HfTiCN (P4/mmm, No. 123) | r²SCAN | theoretical energy band gap: 0.00 eV
BiAgSiSe4 (C2, No. 5), atomic ordering with C2 symmetry | vdW-DF2 (remark: doubtful: the cells may differ in a second way, such as a distortion that only some of them made, so their differences needn't come from the stated change) | theoretical energy band gap: 1.19 eV